{"formula": "Mn3PtC", "sg": "P-4m2", "case": "on the lattice of Mn3PtN", "xc": "HSE06 hybrid DFT", "remark": "doubtful", "calculated bandgap [eV]": 0.00}
{"formula": "Cd2Hg2ZnS5", "sg": "I-4m2", "xc": "PET-OMat-S (machine-learned potential)", "bulk modulus B0 [GPa]": 54}
{"formula": "TaNbGe", "sg": "Fmmm", "xc": "HSE06 hybrid DFT", "mean atomic volume [Å^3/atom]": 16.8}
{"formula": "LaScPtSi2", "sg": "I-4m2", "xc": "PET-MAD-S 1.6 (machine-learned potential)", "enthalpy of formation [eV per atom]": -1.05}